Calculated properties

the reaction AlHI* → AlH* + I* on Al/Ir-terminated IrAl(110) by rev-vdW-DF2 (remark: the barrier may be far too high, as the path may not begin at the reactant's lowest pose; DFT didn't follow the whole path; the saddle is mainly another motion than the bond's breaking) -> d_TS(Al-I), breaking bond 2.75 Å, magnitude of the imaginary frequency at the transition state in the rigid-slab approximation 14 cm-1, net Bader charge of the adsorbate at the transition state 0.80 e, ΔZPE‡ (forward) -0.01 eV